According to r2SCAN meta-GGA, K2Ca(CO3)2 in R-3m has an average atomic basin volume of potassium from Bader analysis of 18.5 Å3, an average atomic basin volume of calcium from Bader analysis of 11.7 Å3, an average atomic basin volume of carbon from Bader analysis of 3.3 Å3 and an average atomic basin volume of oxygen from Bader analysis of 15.8 Å3.
At the r2SCAN meta-GGA level, Cl7 Nb3 O5 Rb2 in #15 shows an average atomic basin volume of rubidium from Bader analysis of 29.0 Å3, an average atomic basin volume of niobium from Bader analysis of 10.0 Å3, an average atomic basin volume of oxygen from Bader analysis of 15.4 Å3 and an average atomic basin volume of chlorine from Bader analysis of 32.3 Å3.
According to r2SCAN meta-GGA, In1 Pt4 Zr1 in #63 has an average atomic basin volume of zirconium from Bader analysis of 12.0 Å3, an average atomic basin volume of platinum from Bader analysis of 19.3 Å3 and an average atomic basin volume of indium from Bader analysis of 17.2 Å3.
At the r2SCAN meta-GGA level, barium peroxide (BaO2) in #62 shows an average atomic basin volume of barium from Bader analysis of 22.9 Å3 and an average atomic basin volume of oxygen from Bader analysis of 13.6 Å3.